Computed values

rutile SnO2 (P42/mnm), V_Sn–Nb_Sn pair, charge -2, spin 1/2, about C1 symmetry by HSE => total spin population on the Nb atoms 0.00 electrons, total spin population on the O atoms 1.01 electrons, total spin population on the Sn atoms -0.01 electrons